CdAg (space group #141) by DFT-HSE06 => formation energy from the elements -0.1 eV per atom [expt.: CdAg (Pm-3m): formation enthalpy -10.9 kJ/mol (298 K)]